| crystal | symmetry | functional | theoretical band gap [eV] |
|---|---|---|---|
| Be2GeSiN4 | I-4 | hybrid DFT (HSE06) | 4.72 |
| Cs<sub>4</sub>GaAlBi<sub>4</sub> | #62 | DD-r2SCANH with spin-orbit coupling | 1.40 |